[HSE06 ΔSCF on r2SCAN+rVV10 geometries] bare m-ZrO2(-111) surface, surface Zr atom (bonded to 6 O, and to Cl of the adsorbate; 1.4 Å below the adsorbate-free surface's top heavy atom; one of 4 alike) beside the adsorbed product of the step HfCl3* → HfCl2* + Cl* (earlier: HfCl4 dissociates at its bond to Cl), coverage 0.75 per nm² (remark: its lab check passed, but had no case like this; its calibration, in a metal, may not carry over; the product may have lower forms; less sure for a transition metal in a compound): EB(Zr 3d5/2) (adsorbate-free surface E_vac = 0, calibrated to one experimental line) = 186.97 eV